LaTaO4 in Pbca / r²SCAN / crystal density 7.76 g/cm3 / formation energy with respect to competing phases 21 meV atom⁻¹ / energy of cohesion 7.38 eV per atom
NaIn4Se5 in I4/m / r²SCAN / crystal density 5.96 g/cm3 / formation energy with respect to competing phases 85 meV atom⁻¹ / energy of cohesion 3.06 eV per atom / density of states at the Fermi level 0.31 per eV per atom
SrAgP in P63/mmc / r2SCAN+rVV10 / crystal density 5.46 g/cm3 / formation energy with respect to competing phases -53 meV atom⁻¹ / energy of cohesion 3.78 eV per atom
Mg5Hf9N14 in C2/m / r²SCAN / crystal density 10.15 g/cm3 / formation energy with respect to competing phases 26 meV atom⁻¹ / energy of cohesion 6.48 eV per atom / density of states at the Fermi level 0.17 per eV per atom
CoBe2 in P-62m / r²SCAN / crystal density 4.81 g/cm3 / formation energy with respect to competing phases 182 meV atom⁻¹ / energy of cohesion 4.15 eV per atom / density of states at the Fermi level 0.29 per eV per atom
Fe2Rh3Al in P-3m1 / r²SCAN / crystal density 9.28 g/cm3 / formation energy with respect to competing phases 12 meV atom⁻¹ / energy of cohesion 5.42 eV per atom / density of states at the Fermi level 0.80 per eV per atom
SiC2 in P42/mmc / r²SCAN / crystal density 2.03 g/cm3 / formation energy with respect to competing phases 706 meV atom⁻¹ / energy of cohesion 6.13 eV per atom / density of states at the Fermi level 0.14 per eV per atom
Sc2IrAl in Fm-3m / r²SCAN / crystal density 7.24 g/cm3 / formation energy with respect to competing phases 97 meV atom⁻¹ / energy of cohesion 5.48 eV per atom / density of states at the Fermi level 0.32 per eV per atom